{"formula": "strontium-doped Hf0.5Zr0.5O2 in the polar Pca2_1 phase, Sr on 3.12% of cation sites with compensating V_O on 1.56% of O sites", "case": "(001) film at 0% biaxial strain, one quasi-random Zr16Hf15SrO63 cell", "xc": "r2SCAN+rVV10", "average in-plane stress (positive = tensile, negative = compressive) [GPa]": 0.0}
{"formula": "P42/nmc-phase HfO2 whose cation sites are 6.25% Y and whose O sites are 1.56% vacant, the vacancies compensating the dopant", "case": "clamped to the polar phase's (111) plane at -2% biaxial strain, in its own lowest orientation, one quasi-random Hf30Y2O63 cell", "xc": "r2SCAN+rVV10", "remark": "the tetragonal cell is distorted, and is tetragonal only on average", "average in-plane stress (positive = tensile, negative = compressive) [GPa]": -1.2}